First-principles data

SevenNet-l3i5 (machine-learned potential) run on rock-salt SnSb, +2.4% equibiaxial strain in (001) finished: energy difference ΔE with respect to the unstrained lattice = 11.51 meV/atom, average in-plane normal stress (+ tensile, − compressive) = 2.455 GPa
PBE+D3(BJ) run on gray selenium (Se), +2.4% equibiaxial strain in (0001) finished: energy difference ΔE with respect to the unstrained lattice = 2.174 meV/atom, average in-plane normal stress (+ tensile, − compressive) = 0.623 GPa
PBEsol run on AlGa6As6Sb (space group Cm), -1.6% equibiaxial strain in (001) (remark: doubtful) finished: energy difference ΔE with respect to the unstrained lattice = 4.939 meV/atom
MACE-MPA-0 (machine-learned potential) run on ZnMgGeO4 (space group I212121), under uniaxial strain of -1.2% in the [010] direction finished: energy difference ΔE with respect to the unstrained lattice = 0.294 meV/atom, stress along the uniaxial loading direction (positive for tension) = -0.578 GPa